- strontium lithium nitridoaluminate (No. 2), free carriers (electrons): r2SCAN with spin–orbit coupling Seebeck coefficient S at T = 600 K and doping concentration 1e+18 cm⁻³ -606 μV/K, Seebeck coefficient S at T = 600 K and doping concentration 1e+19 cm⁻³ -411 μV/K, Seebeck coefficient S at T = 600 K and doping concentration 1e+20 cm⁻³ -237 μV/K, Seebeck coefficient S at T = 600 K and doping concentration 1e+21 cm⁻³ -90 μV/K
- Ga3AsTeSe2 (No. 8), for T = 300 K: r2SCAN+rVV10 lattice thermal conductivity along the a axis within a single 100 nm grain 3.4 W m⁻¹ K⁻¹, grain-interior phonon thermal conductivity parallel to b at 100 nm grain size 6.1 W m⁻¹ K⁻¹, lattice contribution to the thermal conductivity along c within one grain of size 100 nm 3.6 W m⁻¹ K⁻¹
- SnTe (R3m), holes: r2SCAN with spin–orbit coupling (remark: The undoped crystal's own electrons and holes change the coefficient by 10 μV/K or more up to 10¹⁸ per cm³ at 300 K, up to 10¹⁹ at 600 K and up to 10²⁰ at 900 K, and the second set's often at heavier doping and lower temperature too. Those values hang on the gap, and on giving electrons and holes the same relaxation time. r2SCAN usually makes a gap too narrow. HSE06 gives these bands a gap of 0.23 eV) Seebeck coefficient S at T = 900 K and doping concentration 1e+19 cm⁻³ 126 μV/K, Seebeck coefficient S at T = 900 K and doping concentration 1e+20 cm⁻³ 206 μV/K, Seebeck coefficient S at T = 900 K and doping concentration 1e+21 cm⁻³ 97 μV/K
- titanium diselenide (No. 166): r2SCAN+rVV10 (remark: In frozen waves, with the same functional and other k-points, the mode nearest to the one at 123 cm⁻¹ lies at 134, so that frequency is doubtful) slope of ω(P) for the highest-energy phonon 2.4 cm-1/GPa, Grüneisen parameter of the highest-frequency mode 0.19, lowest Grüneisen parameter among modes from 50 cm-1 upward 0.19, bulk modulus 24 GPa
- Cs2MnF5 (P4/mmm): r2SCAN+U rms vibrational amplitude of cesium along a single axis at T = 0 K 0.050 angstrom, rms vibrational amplitude of manganese along a single axis at T = 0 K 0.044 angstrom, rms vibrational amplitude of fluorine along a single axis at T = 0 K 0.071 angstrom
- ordered Ba0.25Sr0.75S (No. 65): r2SCAN+rVV10 maximum phonon frequency 286 cm^-1, maximum ωLO(Γ) 286 cm^-1, average phonon wavenumber 154 cm^-1, ΘD from the first moment of the phonon DOS 296 K, widest gap in the phonon density of states 0 cm^-1, ZPE 28.7 meV atom⁻¹
- LaRhSi2 (No. 63): r²SCAN temperature coefficient of resistance (TCR) at 300 K 0.37 % per K, electrical resistivity at 77 K 6.0 μΩ cm, resistivity of a 8 nm nanowire along the most favorable of the three axes at 300 K 33 μΩ cm, current-weighted MFP at 300 K 3.9 nm, Drude lifetime τD at T = 300 K 6.1 fs, electronic thermal conductivity from the Wiedemann–Franz law at 300 K 20 W m⁻¹ K⁻¹
- AgBiFe2O6(O2) (P1): PBEsol+U (remark: signs depend on the cell's orientation) e21 component of the piezoelectric stress tensor -0.86 C/m2, e22 component of the piezoelectric stress tensor -1.53 C/m2, e23 component of the piezoelectric stress tensor -0.54 C/m2, e24 component of the piezoelectric stress tensor -0.76 C/m2, e25 component of the piezoelectric stress tensor -0.12 C/m2, e26 component of the piezoelectric stress tensor 0.57 C/m2